Calculated properties

According to HSE06, a Si DB backed by three Si atoms near the Si(001)/HfSiO4 interface (at a depth of 0.6 Å in Si, measured from interface 2 between its lower (001) face and HfSiO4) (remark: one site in one model; this method failed its lab check) has a (0/-1) charge transition level above the a-HfSiO4 VBM of 4.18 eV and a (0/-1) charge transition level below the CBM of amorphous HfSiO4 of 1.72 eV.